* ZrCu5 (P6/mmm), neutral Cu vacancy (12-fold site), 36-atom cell, Cu-rich: TM (remark: doubtful: it includes the strain energy of another functional's geometry) ΔE$_{f}$ 1.4 eV
* RuScSr2O6 (C2/m), Sc_{Sr}^× center, pure-element reservoirs, 30-atom supercell: r2SCAN meta-GGA (remark: not the ground state; doubtful) ΔE$_{f}$ -0.3 eV
* ordered ZnSe$_{0.5}$Te$_{0.5}$ (Cm, No. 8), neutral $\mathrm{V_{Se}}$ (site 1 of 3), supercell size: 36 atoms, reference: pure elements: r2SCAN meta-GGA (remark: doubtful: it includes the strain energy of another functional's geometry) ΔE$_{f}$ 3.7 eV
* Mg$_{3}$Al$_{13}$ (Amm2, No. 38), neutral $\mathrm{V_{Al}}$ (site 7 of 7), in the magnesium-rich limit, using a cell of 32 atoms: PET-OMat-S (machine-learned potential) ΔE$_{f}$ 0.6 eV
* ScAg3Al2 (P63/mmc), neutral Al-on-Sc antisite, 36-atom cell, from the pure elements: HSE06 hybrid DFT (remark: doubtful: it includes the strain energy of another functional's geometry) ΔE$_{f}$ 1.8 eV
* orthorhombic antiperovskite Ba$_{3}$SiO, neutral $\mathrm{Cu_{i}}$, supercell size: 40 atoms, reference: pure elements: vdW-DF-C09 (remark: doubtful: it includes the strain energy of another functional's geometry) ΔE$_{f}$ 0.9 eV
* Pt5Cu3 (P1), neutral Pt vacancy (site 1 of 5), 24-atom cell, Cu-rich: r2SCAN+rVV10 ΔE$_{f}$ 1.4 eV
* silver indium ditelluride (P$\bar{4}$m2, No. 115), neutral $\mathrm{V_{Te}}$, supercell size: 32 atoms, reference: pure elements: DFT (PBEsol) ΔE$_{f}$ 1.9 eV
* Pd$_{3}$NiSb$_{8}$ (R$\bar{3}$, No. 148), neutral $\mathrm{Sb_{Pd}}$, supercell size: 24 atoms, reference: pure elements: r2SCAN meta-GGA ΔE$_{f}$ 1.9 eV
* Ta$_{2}$Ir$_{2}$AlSb (Fdd2, No. 43), neutral $\mathrm{Ta_{Al}}$, supercell size: 24 atoms, reference: pure elements: WC (remark: doubtful: it includes the strain energy of another functional's geometry) ΔE$_{f}$ 3.0 eV
* MgHf$_{4}$S$_{8}$ (C2/m, No. 12), neutral $\mathrm{Mg_{Hf}}$ (site 1 of 2), supercell size: 26 atoms, reference: pure elements: SevenNet-0 (machine-learned potential) ΔE$_{f}$ 0.7 eV
* Ru$_{3}$NiAl$_{4}$ (I4/mmm, No. 139), neutral $\mathrm{V_{Al}}$, supercell size: 32 atoms, reference: pure elements: PET-OMat-S (machine-learned potential) ΔE$_{f}$ 3.9 eV
* Sc$_{5}$AuAl$_{4}$ (P4/mmm, No. 123), neutral $\mathrm{V_{Sc}}$ (site 2 of 3), supercell size: 40 atoms, reference: pure elements: MACE-MPA-0 (machine-learned potential) ΔE$_{f}$ 1.5 eV
* In$_{3}$Ga$_{4}$As$_{7}$ (R3, No. 146), neutral $\mathrm{V_{As}}$ (site 2 of 3), supercell size: 28 atoms, reference: pure elements: HSE06 hybrid DFT (remark: doubtful: it includes the strain energy of another functional's geometry) ΔE$_{f}$ 4.0 eV
* Ba$_{2}$CePtO$_{6}$ (Fm$\bar{3}$m, No. 225), neutral $\mathrm{V_{O}}$, supercell size: 40 atoms, reference: pure elements: HSE06 hybrid DFT (remark: doubtful: it includes the strain energy of another functional's geometry) ΔE$_{f}$ 2.9 eV
* RhBi$_{4}$ (C2/m, No. 12), neutral $\mathrm{V_{Rh}}$, in the rhodium-rich limit, using a cell of 30 atoms: r2SCAN meta-GGA ΔE$_{f}$ 1.1 eV
* Sr$_{2}$MnGe$_{2}$O$_{7}$ (P$\bar{4}$2$_{1}$m, No. 113), neutral $\mathrm{V_{O}}$ (site 3 of 3), supercell size: 48 atoms, reference: pure elements: r2SCAN meta-GGA ΔE$_{f}$ 3.7 eV
* Ba$_{2}$AuZn$_{3}$ (Fmmm, No. 69), neutral $\mathrm{V_{Ba}}$ (next to 2 Au and 10 Zn), supercell size: 36 atoms, reference: pure elements: SevenNet-0 (machine-learned potential) ΔE$_{f}$ 2.0 eV
* ScCu$_{3}$Ga$_{2}$ (P6$_{3}$/mmc, No. 194), neutral $\mathrm{H_{i}}$, supercell size: 36 atoms, reference: pure elements: PET-OMAD-S (machine-learned potential) ΔE$_{f}$ -0.4 eV
* CdZn$_{5}$S$_{5}$Se (Cm, No. 8), neutral $\mathrm{V_{Zn}}$ (site 1 of 5), supercell size: 36 atoms, reference: pure elements: DFT (PBEsol) ΔE$_{f}$ 3.6 eV
* LaPt4Zn6 (P-6m2), neutral Zn vacancy (12-fold site), 33-atom cell, from the pure elements: optB88-vdW (remark: doubtful: it includes the strain energy of another functional's geometry) ΔE$_{f}$ 1.4 eV
* CsMg$_{3}$CdAs$_{3}$ (Pmm2, No. 25), neutral $\mathrm{V_{Mg}}$ (site 1 of 3), supercell size: 32 atoms, reference: pure elements: DFT (PBEsol) ΔE$_{f}$ 2.9 eV
* Mo$_{3}$Si$_{4}$ (I4/mmm, No. 139), neutral $\mathrm{V_{Si}}$ (10-fold site), in the molybdenum-rich limit, using a cell of 35 atoms: PET-OMat-S (machine-learned potential) ΔE$_{f}$ 1.9 eV
* SnSi2Ge3 (P-4m2), neutral Si vacancy (site 1 of 2), 24-atom cell, from the pure elements: BLYP (remark: doubtful: it includes the strain energy of another functional's geometry) ΔE$_{f}$ 2.0 eV
* Sc$_{2}$HfIr$_{9}$ (P4/mmm, No. 123), neutral $\mathrm{Ir_{Sc}}$, supercell size: 24 atoms, reference: pure elements: r2SCAN meta-GGA ΔE$_{f}$ 2.2 eV
* NbWAlC (P$\bar{3}$m1, No. 164), neutral $\mathrm{Al_{Nb}}$, supercell size: 32 atoms, reference: pure elements: DFT (PBEsol) ΔE$_{f}$ 1.7 eV
* Y$_{2}$Pd$_{2}$Ga$_{3}$ (C2/m, No. 12), neutral $\mathrm{V_{Ga}}$ (6-fold site), supercell size: 28 atoms, reference: pure elements: r2SCAN meta-GGA ΔE$_{f}$ 1.9 eV
* In2Ga3As4Sb (I-4m2), neutral As interstitial, 30-atom cell, from the pure elements: PET-OMAD-S (machine-learned potential) ΔE$_{f}$ 1.8 eV
* In$_{4}$Ga$_{2}$N$_{5}$As (P1, No. 1), neutral $\mathrm{Ga_{In}}$ (site 1 of 4), supercell size: 24 atoms, reference: pure elements: HSE06 hybrid DFT (remark: doubtful: it includes the strain energy of another functional's geometry) ΔE$_{f}$ -0.9 eV
* KBe$_{4}$As$_{3}$ (P4/mmm, No. 123), neutral $\mathrm{V_{K}}$, supercell size: 32 atoms, reference: pure elements: PBEsol+D3 (remark: doubtful: it includes the strain energy of another functional's geometry) ΔE$_{f}$ 2.3 eV
* caesium hexafluoroiridate(IV) (Fm$\bar{3}$m, No. 225), neutral $\mathrm{V_{Cs}}$, supercell size: 36 atoms, reference: pure elements: DFT (PBEsol) ΔE$_{f}$ 4.3 eV
* In$_{3}$Al$_{3}$As$_{2}$Sb$_{4}$ (Cm, No. 8), neutral $\mathrm{V_{Al}}$ (next to 1 As and 3 Sb), supercell size: 36 atoms, reference: pure elements: DFT-LDA (remark: doubtful) ΔE$_{f}$ 1.6 eV